DFT results

r2SCAN gives the point defect Bi_S (site 1 of 5) in Hg₃Cd₃S₅Se (space group P3m1) (6.67% Bi doping) (remark: doubtful: the moment doesn't fit the electron count, so bands are partly filled on this k-mesh) a total magnetization of the cell of 0.654 μ_B and a largest on-site spin moment of 0.157 μ_B.